DFT results

With PET-OMat-S (machine-learned potential), we obtain for C5GeSi5Sn (space group P3) a volume of 12.8 Å³ per atom. With PET-OMat-S (machine-learned potential), we obtain for ordered In0.5Ga0.5N (space group Cm) a volume of 13.8 Å³ per atom.